Computed values

Calculations on the CH₃CCH₂ + O → CH₃CCH + OH reaction with all species adsorbed on W(110) with rev-vdW-DF2 (remark: this method missed its lab check; a lower path, on which other bonds change too, may exist) yield an activation barrier from the separately adsorbed reactants of 1.32 eV. With r²SCAN+rVV10//rev-vdW-DF2, we obtain for the reaction HCOOH* + I* → HCOO* + HI* on Mo(321) (remark: the same calculation in rev-vdW-DF2 missed its lab check) an activation barrier from the separately adsorbed reactants of 1.45 eV.